DFT results

PBE0-D3(BJ)/SMD//B3LYP-D4 predicts that Si–Ge bond cleavage in SiH2(GeH3)-GeH3 (SiGe cluster model) by HF2⁻ and NH4⁺ in aqueous solution (associative alternative to the most favorable pathway found, 1 M etchant as a preformed complex, 3 added explicit waters) (remark: this method missed its lab check; ωB97M-V's barriers for Ge and SiGe are far above those from measured etch rates) has a Gibbs energy barrier at 25 °C (largest rise from the reactants or any minimum reached first) of 98.8 kJ/mol.
ωB97M-V/SMD//B3LYP-D4 predicts that the third intermediate in the aqueous cleavage of the Si-N bond of Si(OH)3-NHBH2 (a cluster model of SiBN) by HF with H3O⁺ (3 further explicit waters, etchant at 1 mol/L, its parts already together, associative path; at this point: adduct) has a Si-N Wiberg bond order (bond to the leaving group) of 0.31, an intrinsic atomic orbital charge on the central Si of 1.94 e, an intrinsic atomic orbital charge on the leaving N of -0.82 e and a Si-F Wiberg bond order (new bond) of 0.55.